Cu_Si substitution at the CSL Σ5 (210)[001] symmetric tilt boundary in CaF2-structured NiSi<sub>2</sub>, areal solute density 1/1.30 nm⁻² by PBEsol (remark: not checked against measurements; the fracture surfaces are metastable; a lower, rearranged form isn't counted; the cut leaves faces that lie above the crystal's plain ones) -> solute-induced change in the work of separation per solute atom in the Rice-Wang model, lowest-energy site on either fracture surface (negative = embrittling) 0.43 eV
As_Si at the coincidence-site-lattice interface between Si-terminated NiSi<sub>2</sub>(111) and Ti-terminated TiN(111), area per solute 0.88 nm², supercell with 7:12 surface cells, rotation angle 10.9°, in-plane strains in TiN of -2.8% and -2.8% by RPBE (remark: the same calculation in r2SCAN missed its lab check; an idealized interface, with no sites tried inside the TiN; the conductor would break within itself first) -> change in Griffith work of interfacial separation per solute atom (Rice-Wang, negative if embrittling), solute on the TiN fracture surface -1.67 eV